Simulation summary

HSE06 hybrid DFT predicts that Mo on Zr's site in monoclinic ZrO2 (P21/c) (charge -1, spin 3/2, about C1 symmetry, nucleus: O with 3 Zr at 2.13 to 2.26 Å and 1 Mo at 2.22 Å, 2.22 Å from the atom with the most spin) has a ¹⁷O HFC principal value Aii (lowest in magnitude) of -0.84 MHz, a ¹⁷O principal hyperfine coupling constant (middle by magnitude) of -4.61 MHz, a ¹⁷O HFC principal value Aii (greatest in magnitude) of -5.14 MHz and a core-polarization contribution to the ¹⁷O isotropic hyperfine coupling constant of 1.07 MHz. HSE06 hybrid DFT gives La incorporated on the Hf sublattice (La_{Hf}) in ferroelectric orthorhombic HfO2 (charge 0, spin 1/2, about C1 symmetry, nucleus: O with 1 O at 2.08 Å, 2 Hf at 2.09 to 2.10 Å and 1 La at 2.32 Å, with the most spin) (remark: a lower, rearranged state exists; the electron may be partly the host's own) a ¹⁷O HFC principal value Aii (lowest in magnitude) of 28.7 MHz, a ¹⁷O principal hyperfine coupling constant (middle by magnitude) of 29.7 MHz, a ¹⁷O HFC principal value Aii (greatest in magnitude) of -232 MHz and a core-polarization contribution to the ¹⁷O isotropic hyperfine coupling constant of 74.7 MHz.